Simulation summary

- AgCu2Au [P3m1, trigonal], biaxially strained by -1.2% in the (10-10) plane: revPBE mean atomic volume 15.5 A^3/atom